compound, space group, functional, aggregate shear-wave velocity VS [km/s], elastic Debye temperature θD [K]
AgCuHgI4, "P222, No. 16", GFN1-xTB (tight binding), 1.226, 122.9